DFT results

rev-vdW-DF2 gives trigonal Pt3SeS3Te2 (P3m1) a density of electronic states g(E) within roughly 0.2 eV on either side of the Fermi level of 0.362 states/eV per atom.

PET-MAD-S 1.6 (machine-learned potential) gives trigonal AlGaInN3 (P3m1) a formation energy of -0.7 eV atom⁻¹.